Crystal & Space group & Case & Theory & Remark & Result \\
\hline
V$_5$C$_4$ & I4/m & - & DFT (PBEsol) & - & volume per atom 10 Å³ per atom \\
Ti4Ta4Fe15Si9 & F-43m & double counting: fixed, bands: r2scan, kelvin: 600 & r²SCAN+DMFT at 600 K with a fixed double counting, paramagnetic, with an assumed rate for phonons & - & ρ$_{DMFT}$(600 K) 322 micro-ohm cm \\
ScIn$_6$Sn & P4/mmm & - & r2SCAN meta-GGA & - & volume per atom 25 Å³ per atom \\
Sm$_4$Al$_2$O$_9$ & P2$_1$/c & - & HSE06 hybrid DFT & 4f levels left out & calculated band gap E$_g$ 5.7 eV \\
Y$_4$InN$_3$ & P6$_3$/mmc & - & r2SCAN meta-GGA & - & volume per atom 18 Å³ per atom \\
Fe$_3$Al$_2$Si$_3$O$_{12}$ & Ia-3d & element: Fe & a learned potential, harmonic, on a structure that the potential relaxed and DFT didn't & - & lowest Γ-point optical phonon frequency from a machine-learned potential (negative if imaginary) 108 cm-1; ML-potential frequency of the top Gamma-point phonon excluding the LO shift 1054 cm-1; lowest vibrational wavenumber among modes that double the unit cell (machine-learned force field, negative when imaginary) 90 cm-1; wavenumber of the largest imaginary mode from a machine-learned force field (written as negative, 0 if absent) 0 cm-1; upper limit of the phonon spectrum predicted by an ML potential 1054 cm-1; first moment of the normalised phonon DOS from a machine-learned potential 471 cm-1 \\
TiVTc2 & P4/mmm & - & r2SCAN meta-GGA & - & volume per atom 14 Å³ per atom \\
Ba$_3$Pd$_2$Cu$_2$ & R-3m & - & DFT (PBEsol) & - & ρ(300 K) 24 micro-ohm cm \\